Calculated properties

| Crystal | Space group | System | Theory | Remark | Result |
|---|---|---|---|---|---|
| BaSrAg2S2F2 | P4mm, no. 99 | electrons as charge carriers | r2SCAN + spin-orbit coupling | - | Seebeck coefficient at 900 K and a carrier concentration of 1e+18 cm⁻³ -527 μV K⁻¹; Seebeck coefficient at 900 K and a carrier concentration of 1e+19 cm⁻³ -331 μV K⁻¹; Seebeck coefficient at 900 K and a carrier concentration of 1e+20 cm⁻³ -152 μV K⁻¹ |
| Y2GeO4(CO3) | P-1 | holes | r2SCAN + spin-orbit coupling | The holes are so heavy that they may hop rather than move in bands, which the calculation assumes | Seebeck coefficient at 900 K and a carrier concentration of 1e+18 cm⁻³ 790 μV K⁻¹; Seebeck coefficient at 900 K and a carrier concentration of 1e+19 cm⁻³ 591 μV K⁻¹; Seebeck coefficient at 900 K and a carrier concentration of 1e+20 cm⁻³ 392 μV K⁻¹; Seebeck coefficient at 900 K and a carrier concentration of 1e+21 cm⁻³ 188 μV K⁻¹ |
| In3GaF6 | Fmmm, no. 69 | hole-type charge carriers | r2SCAN + spin-orbit coupling | The undoped crystal's own electrons and holes change the coefficient by 10 μV/K or more up to 10¹⁸ per cm³ at 900 K, and the second set's often at heavier doping and lower temperature too. Those values hang on the gap, and on giving electrons and holes the same relaxation time. r2SCAN usually makes a gap too narrow. HSE06 gives these bands a gap of 1.83 eV | Seebeck coefficient at 900 K and a carrier concentration of 1e+18 cm⁻³ 691 μV K⁻¹; Seebeck coefficient at 900 K and a carrier concentration of 1e+19 cm⁻³ 505 μV K⁻¹; Seebeck coefficient at 900 K and a carrier concentration of 1e+20 cm⁻³ 309 μV K⁻¹; Seebeck coefficient at 900 K and a carrier concentration of 1e+21 cm⁻³ 134 μV K⁻¹ |
| InTeS | P21/c, no. 14 | electrons as charge carriers | r2SCAN + spin-orbit coupling | The undoped crystal's own electrons and holes change the coefficient by 10 μV/K or more up to 10¹⁹ per cm³ at 300 K, up to 10²⁰ at 600 K and up to 10²⁰ at 900 K, and the second set's often at heavier doping and lower temperature too. Those values, of which some even have their sign reversed, hang on the gap, and on giving electrons and holes the same relaxation time. r2SCAN usually makes a gap too narrow. HSE06 gives these bands a gap of 0.46 eV | Seebeck coefficient at 900 K and a carrier concentration of 1e+18 cm⁻³ 19 μV K⁻¹; Seebeck coefficient at 900 K and a carrier concentration of 1e+19 cm⁻³ 4 μV K⁻¹; Seebeck coefficient at 900 K and a carrier concentration of 1e+20 cm⁻³ -98 μV K⁻¹ |
| InAlSb2 | R3m | electrons | HSE06 + spin-orbit coupling | - | Seebeck coefficient at 900 K and a carrier concentration of 1e+18 cm⁻³ -567 μV K⁻¹; Seebeck coefficient at 900 K and a carrier concentration of 1e+19 cm⁻³ -379 μV K⁻¹; Seebeck coefficient at 900 K and a carrier concentration of 1e+20 cm⁻³ -210 μV K⁻¹; Seebeck coefficient at 900 K and a carrier concentration of 1e+21 cm⁻³ -99 μV K⁻¹ |
| La4As2O4S5 | P1, no. 1 | electrons as charge carriers | HSE06 + spin-orbit coupling | - | Seebeck coefficient at 900 K and a carrier concentration of 1e+18 cm⁻³ -750 μV K⁻¹; Seebeck coefficient at 900 K and a carrier concentration of 1e+19 cm⁻³ -552 μV K⁻¹; Seebeck coefficient at 900 K and a carrier concentration of 1e+20 cm⁻³ -353 μV K⁻¹; Seebeck coefficient at 900 K and a carrier concentration of 1e+21 cm⁻³ -151 μV K⁻¹ |
| Zn4SeS3 | P-43m, no. 215 | electrons as charge carriers | r2SCAN + spin-orbit coupling | - | Seebeck coefficient at 900 K and a carrier concentration of 1e+18 cm⁻³ -426 μV K⁻¹; Seebeck coefficient at 900 K and a carrier concentration of 1e+19 cm⁻³ -234 μV K⁻¹; Seebeck coefficient at 900 K and a carrier concentration of 1e+20 cm⁻³ -86 μV K⁻¹ |
| Cu2CdSiSe4 | I-42m | electrons | HSE06 + spin-orbit coupling | - | Seebeck coefficient at 900 K and a carrier concentration of 1e+18 cm⁻³ -392 μV K⁻¹; Seebeck coefficient at 900 K and a carrier concentration of 1e+19 cm⁻³ -206 μV K⁻¹; Seebeck coefficient at 900 K and a carrier concentration of 1e+20 cm⁻³ -83 μV K⁻¹ |
| Zn6VO4(PO4)3 | P1, no. 1 | electrons as charge carriers | r2SCAN + spin-orbit coupling | The electrons are so heavy that they may hop rather than move in bands, which the calculation assumes | Seebeck coefficient at 900 K and a carrier concentration of 1e+18 cm⁻³ -778 μV K⁻¹; Seebeck coefficient at 900 K and a carrier concentration of 1e+19 cm⁻³ -579 μV K⁻¹; Seebeck coefficient at 900 K and a carrier concentration of 1e+20 cm⁻³ -380 μV K⁻¹; Seebeck coefficient at 900 K and a carrier concentration of 1e+21 cm⁻³ -176 μV K⁻¹ |
| Ru3Al2Si3 | P-1 | electrons | r2SCAN + spin-orbit coupling | The undoped crystal's own electrons and holes change the coefficient by 10 μV/K or more up to 10¹⁸ per cm³ at 300 K, up to 10²⁰ at 600 K and up to 10²⁰ at 900 K, and the second set's often at heavier doping and lower temperature too. Those values, of which some even have their sign reversed, hang on the gap, and on giving electrons and holes the same relaxation time. HSE06 gives these bands a gap of 0.60 eV | Seebeck coefficient at 900 K and a carrier concentration of 1e+18 cm⁻³ 158 μV K⁻¹; Seebeck coefficient at 900 K and a carrier concentration of 1e+19 cm⁻³ 143 μV K⁻¹; Seebeck coefficient at 900 K and a carrier concentration of 1e+20 cm⁻³ -67 μV K⁻¹; Seebeck coefficient at 900 K and a carrier concentration of 1e+21 cm⁻³ -164 μV K⁻¹ |
| TmMoO4Cl | C2/m, no. 12 | hole-type charge carriers | r2SCAN + spin-orbit coupling | - | Seebeck coefficient at 900 K and a carrier concentration of 1e+18 cm⁻³ 765 μV K⁻¹; Seebeck coefficient at 900 K and a carrier concentration of 1e+19 cm⁻³ 567 μV K⁻¹; Seebeck coefficient at 900 K and a carrier concentration of 1e+20 cm⁻³ 368 μV K⁻¹; Seebeck coefficient at 900 K and a carrier concentration of 1e+21 cm⁻³ 161 μV K⁻¹ |
| cubic rubidium cadmium fluoride | - | electrons as charge carriers | r2SCAN + spin-orbit coupling | - | Seebeck coefficient at 900 K and a carrier concentration of 1e+18 cm⁻³ -533 μV K⁻¹; Seebeck coefficient at 900 K and a carrier concentration of 1e+19 cm⁻³ -336 μV K⁻¹; Seebeck coefficient at 900 K and a carrier concentration of 1e+20 cm⁻³ -154 μV K⁻¹ |